BaF₂ [Fm3̄m], fluorite-type structure, in tension along [111], other stresses relaxed | DFT-r2SCAN | true tensile stress (at 1% tensile strain): 0.69 GPa | true tensile stress (at 2.5% tensile strain): 1.68 GPa | true tensile stress (at 5% tensile strain): 3.20 GPa | true tensile stress (at 7.5% tensile strain): 4.45 GPa | true tensile stress (at 10% tensile strain): 5.39 GPa | true tensile stress (at 12.5% tensile strain): 5.95 GPa
WC [P6̄m2], WC-type structure, under a constant hydrostatic pressure of 4 GPa, in tension along [2-1-10], other stresses relaxed, stress and strain counted from the hydrostatic state | RPBE | true tensile stress (at 1% tensile strain): 5.85 GPa | true tensile stress (at 2.5% tensile strain): 14.0 GPa | true tensile stress (at 5% tensile strain): 25.7 GPa | true tensile stress (at 7.5% tensile strain): 35.8 GPa | true tensile stress (at 10% tensile strain): 44.2 GPa | true tensile stress (at 12.5% tensile strain): 50.7 GPa
Ru [P6₃/mmc], ordered alloy with Se substituting for 1 of 16 Ru atoms, neutral Ru15Se cell of symmetry Pm, in tension along [0001], other stresses relaxed | DFT-PBEsol (remark: the cell distorts with no load, and only one orientation of that was followed) | true tensile stress (at 10.8% tensile strain): 31.6 GPa | true tensile stress (at 12.5% tensile strain): 30.6 GPa